Formula & Case & Method & Remark & ¹⁷O quadrupole coupling constant (C_Q) [MHz] \\
\hline
low-density a-InGaZnO4 (ρ = 5.53 g/cm³) & O atom (bonded to 2 In and 1 Zn; 1.90 Å from the defect) at an O vacancy holding two H (charge 0; as two H on metals; the missing O was bonded to 4 In; nearest metals In at 2.1 Å, In at 2.3 Å, In at 2.3 Å, In at 2.5 Å and Zn at 3.5 Å) & HSE06 on r2SCAN geometries & such values missed their lab check; a learned potential made the glass; the structure isn't a minimum in HSE06; the sign means little, as η is near 1 & 4.88 \\